Calculations on LiCr$_{7}$O$_{8}$ (Immm) with r2SCAN+U yield a heat of formation of -1.88 eV per atom.

With DFT (PBE), we obtain for Ta$_{5}$Fe$_{3}$Ir$_{2}$Sb$_{5}$ (Imm2) a net magnetic moment μ of 0.03 μB/atom.

With DFT (PBE), we obtain for VAu (P4/mmm) a largest atom-resolved magnetic moment of 1.64 μB, a μ$_{0M}$ of 0.00 T, an unsigned degree of spin polarisation at E$_{F}$ of 0.0 % and an energy of the lowest non-ferromagnetic order relative to the ferromagnetic state of -86 meV per magnetic atom.

Calculations on Li4NiSbO6 (C2) with r2SCAN+U yield a largest atom-resolved magnetic moment of 0.99 μB, a μ$_{0M}$ of 0.00 T and an energy of the lowest non-ferromagnetic order relative to the ferromagnetic state of -1 meV per magnetic atom.

Calculations on AgAuF$_{7}$ (Imma) with DFT (PBE) yield a largest atom-resolved magnetic moment of 0.22 μB, a μ$_{0M}$ of 0.00 T and an energy of the lowest non-ferromagnetic order relative to the ferromagnetic state of -11 meV per magnetic atom.

Calculations on K$_{2}$CrCl$_{4}$ (P4/mmm) with r2SCAN+U+rVV10 yield a net magnetic moment μ of 0.00 μB/atom.

Calculations on AgNiMoF6 (R3) with r2SCAN+U yield a frozen-geometry energy gain of ferromagnetic over antiparallel order of 1.5 meV per magnetic atom, a change in E$_{AFM}$ − E$_{FM}$ per 1% volume expansion of -0.04 meV per magnetic atom, a relative volume excess of the ferromagnetic state over the antiparallel spin state of -0.01 %, a moment magnitude with parallel spin alignment relative to that with antiparallel alignment of 1.01, an absolute change in E$_{AFM}$ − E$_{FM}$ at ΔV/V = +1% of 0.04 meV per magnetic atom and a magnitude of the critical volume strain for the energy crossover of the two magnetic orderings of 41.8 %.

Calculations on ReP$_{4}$ (Pbca) with hybrid DFT (HSE06) yield a calculated energy gap of 1.43 eV.

With r2SCAN+U, we obtain for MoSi2O5(AsO4) (Pc) a volume of 13.3 Å³ per atom.

With DFT (r2SCAN), we obtain for Zr$_{8}$FeIr$_{3}$ (C222) a volume of 20.1 Å³ per atom.

Calculations on YPt$_{2}$Si$_{2}$ (I4/mmm) with DFT (r2SCAN) yield a net magnetic moment μ of 0.00 μB/atom.

Calculations on HgCr2F6 (Fd-3m) with r2SCAN+U yield a largest atom-resolved magnetic moment of 2.41 μB, a μ$_{0M}$ of 0.00 T and an energy of the lowest non-ferromagnetic order relative to the ferromagnetic state of -9 meV per magnetic atom.

Calculations on Cd$_{3}$In$_{2}$Si$_{3}$O$_{12}$ (Ia$\bar{3}$d) with hybrid DFT (HSE06) yield a volume of 11.6 Å³ per atom.

With r2SCAN+rVV10, we obtain for GdSF (P4/nmm) a heat of formation of -3.36 eV per atom.

With DFT (r2SCAN), we obtain for NiCoTe$_{2}$ (P$\bar{3}$m1) a heat of formation of -0.07 eV per atom.

Calculations on ZrBrCl (C2/m) with r2SCAN+rVV10 yield a heat of formation of -1.75 eV per atom.

Calculations on MgS$_{2}$O$_{7}$ (Imm2) with hybrid DFT (HSE06) yield a calculated energy gap of 7.27 eV.

Calculations on CsRbI$_{2}$ (R$\bar{3}$m) with hybrid DFT (HSE06) yield a calculated minimum vertical gap between the valence and conduction bands of 4.80 eV, a density of 3.51 g/cm^3 and an energy relative to competing phases of 2 meV per atom.

Calculations on LuY$_{2}$O$_{4}$Br (Cmcm) with DFT (PBEsol) yield a volume of 16.6 Å³ per atom.

Calculations on Hf(SeO$_{3}$)$_{2}$ (Pnnm) with DFT (r2SCAN) yield a density of 4.56 g/cm^3, an energy relative to competing phases of 18 meV per atom and a cohesive energy of 4.96 eV per atom.

Calculations on CsLiPtSe$_{3}$ (P2$_{1}$/m) (gap: HSE06, wavelength: 589, thickness: 500) with PBE with spin-orbit coupling, by independent particles and with the shift to HSE06's gap, at long wavelengths yield a long-wavelength refractive index (IPA + SOC) of 2.99 and a static birefringence Δn (IPA, with SOC) of 0.576.

With r2SCAN+rVV10, we obtain for CdNb$_{2}$O$_{6}$ (C2/m) a G of 50 GPa and an E of 131 GPa.

Calculations on NdTmS$_{3}$ (P2$_{1}$/m) with r2SCAN+rVV10 (remark: 4f moments left out) yield a net magnetic moment μ of 0.00 μB/atom.

Calculations on SrP (P-62m) with r2SCAN+rVV10 yield a heat of formation of -1.26 eV per atom.

Calculations on RbBaAlF6 (P3m1) with hybrid DFT (HSE06) yield a calculated energy gap of 9.83 eV.

With r2SCAN+U+rVV10, we obtain for TiCl$_{3}$ (Cc) a net magnetic moment μ of 0.00 μB/atom.

Calculations on monoclinic Ba2TiReO6 (P21/m, no. 11) with r2SCAN+U yield a net magnetic moment μ of 0.10 μB/atom.

With DFT (r2SCAN), we obtain for InAlN$_{2}$ (Pmc2$_{1}$) a density of 5.52 g/cm^3 and a cohesive energy of 4.72 eV per atom.

Calculations on MnCrTiO4 (P41) with r2SCAN+U yield a volume of 11.2 Å³ per atom.

Calculations on Li$_{3}$MgNi$_{4}$O$_{8}$ (P2/m) with DFT (r2SCAN) (remark: the magnetic order is undecided) yield a net magnetic moment μ of 0.31 μB/atom.

Calculations on La$_{2}$Mn$_{2}$GaGe$_{3}$ (I$\bar{4}$m2) with DFT (r2SCAN) yield a density of 6.66 g/cm^3, an energy relative to competing phases of 17 meV per atom, a cohesive energy of 4.31 eV per atom and an electronic DOS g(E$_{F}$) of 0.30 per eV per atom.

Calculations on LuAgSe$_{2}$ (P$\bar{3}$m1) with DFT (r2SCAN) yield a volume of 23.3 Å³ per atom.